Computed values

compound & case & functional & shortest Pb-S distance [Å] \\
\hline
one Pb atom on a free-standing 1H-WS$_{2}$ monolayer with an S tetravacancy, two adjacent sites vacant in both the top and bottom faces & at its landing site & r2SCAN+rVV10 & 2.94 \\